Simulation summary

Formula, Symmetry, Functional, Formation energy per atom [eV/atom]
PuWB4, Pbam, r2SCAN meta-GGA, -0.54